Calculated properties

## FePtPdNi (Pmmm, #47)
PBE results
magnetic moment per atom: 1.16 μB/atom

## MnCr$_{2}$VO$_{8}$ (C2/m, #12)
r²SCAN results
magnetic moment per atom: 0.67 μB/atom

## Mg$_{7}$V (Fm$\bar{3}$m, #225)
r2SCAN+rVV10 results
remark: not the ground state
magnetic moment per atom: 0.40 μB/atom

## MnFeCo$_{2}$ (P4mm, #99), +1% [100] uniaxial strain, lateral dimensions fixed
WC results
remark: doubtful
magnetic moment per atom: 0.76 μB/atom

## MnZnCl$_{2}$Br$_{2}$ (C2/m, #12)
rVV10 results
magnetic moment per atom: 0.83 μB/atom

## Li$_{2}$MnFeO$_{4}$ (P2, #3), +0.75% uniaxial strain parallel to [010]
PBEsol results
magnetic moment per atom: 0.00 μB/atom

## AlVC$_{2}$ (P3m1, #156)
SCAN results
magnetic moment per atom: 0.04 μB/atom

## TaMnRuAl (F-43m)
LDA results
magnetic moment per atom: 0.20 μB/atom

## H4FePtO4 (P2/m), on the lattice of H4FeNiO4
r2SCAN+rVV10 results
magnetic moment per atom: 0.21 μB/atom

## MnBiTe$_{3}$ (C2/m, #12), sheared by +1.5% between the [001] and [010] axes
LDA results
magnetic moment per atom: 0.00 μB/atom

## SrFe$_{2}$TiO$_{6}$ (R3, #146)
TPSS results
magnetic moment per atom: 0.00 μB/atom

## CoAgAl$_{2}$ (P4/mmm, #123)
WC results
magnetic moment per atom: 0.13 μB/atom

## Na$_{2}$Mn$_{2}$AsSb (P4mm, #99)
r²SCAN results
remark: not the ground state
magnetic moment per atom: 1.22 μB/atom

## W$_{4}$CrN$_{5}$ (I4/m, #87), under an applied pressure of 3 GPa
r²SCAN results
magnetic moment per atom: 0.32 μB/atom

## ilmenite (TiFeO$_{3}$), +3% biaxial strain parallel to (0001)
vdW-DF-C09 results
magnetic moment per atom: 0.80 μB/atom

## TaCrMoC$_{3}$ (P3m1, #156), +2% biaxial strain parallel to (0001)
PW91 results
magnetic moment per atom: 0.29 μB/atom